First-principles data

formula & symmetry & theory & result \\
\hline
RbNiVO4 & R-3, rhombohedral & DFT-HSE06 & max abs(m) in Ni atomic spheres 1.71 μB \\
β-CdUO4 & - & DFT-r2SCAN & avg. Bader charge (Cd) 1.41 e; avg. Bader charge (U) 3.00 e; avg. Bader charge (O) -1.10 e \\
Ta2MoCo & Fm-3m & DFT-r2SCAN & calculated electronic band gap Eg with SOC included 0.00 eV \\
Ac4N2Te2Se & C2/m & r²SCAN+rVV10 & splitting of the top two valence bands 0.31 eV \\
La6Ir2Pt & P-31m, trigonal & DFT-r2SCAN & Re(ε) at 633 nm -5.6; Im(ε) at 633 nm 14 \\
PtZn2 & Immm, orthorhombic & DFT-r2SCAN & Vzz at the Zn nucleus 2.60 ×10²¹ V/m²; asymmetry parameter of the electric field gradient at Zn 0.32; absolute value of the nuclear quadrupole coupling constant of zinc 7.66 MHz; highest-frequency Zn NQR line 2.25 MHz \\
RbBaNbS4 & P2_1/m, monoclinic & r²SCAN+rVV10 & E_hull 23 meV/atom; atomization energy per atom 4.84 eV atom⁻¹; volumetric mass density 3.43 g/cm3 \\
RbVSbI6 & P312, trigonal & r²SCAN+U+rVV10 & avg. Bader charge (Rb) 0.83 e; avg. Bader charge (V) 1.24 e; avg. Bader charge (Sb) 1.08 e; avg. Bader charge (I) -0.53 e \\
LaWFe11 & Imm2, orthorhombic & DFT-r2SCAN & elastic constant C44 57.8 GPa; elastic constant C55 65.1 GPa; elastic constant C66 74.7 GPa \\
Ba2RhGa2 & C2/m, monoclinic & DFT-r2SCAN & N(EF) 0.62 per eV per atom \\
C20H12AgN3O3 & P-1, triclinic & r²SCAN+rVV10 shifted to the HSE06 gap & RI (long-wavelength limit) 1.97; ε_inf 3.87; n at 589 nm 2.11; optical anisotropy Δn in the long-wavelength limit 0.769; optical anisotropy Δn (589 nm) 0.999; optical absorption edge at 1 μm⁻¹ (direct transitions only) 3.01 eV \\
FeB2 & Pnma & r²SCAN+SOC & r2SCAN band gap with spin-orbit coupling 0.54 eV \\